Computed values

Calculations on a carbon substitutional on nitrogen (site 2 of 8) in ordered In₀.₂₅Al₀.₇₅N in Pm (substitution level 1/16) with r²SCAN yield a total spin moment per cell of 1 μB and a largest atomic spin magnetic moment of 0.450 μB.

Calculations on a sheet of ordered In₀.₅Ga₀.₅S₀.₅Te₀.₅ in P-3m1 (layer count 1) with r²SCAN+rVV10 (remark: doubtful: it includes the strain energy of another functional's geometry) yield an E_f of -0.4 eV atom⁻¹.

With MACE-MPA-0 (machine-learned potential), we obtain for a tin substitutional on arsenic (site 2 of 3) in Ga₅Al₂PAs₆ in I-4m2 (substitution level 1/12) a ΔE_sub of 1.2 eV.

With r²SCAN, we obtain for the (101) surface of Ca5Zn4Ga in P4/mmm (3.5 Å film) a mean nearest-neighbour distance of 2.866 Å, a slab thickness between the outermost nuclei of 3.703 Å and a minimum interatomic distance of 2.459 Å.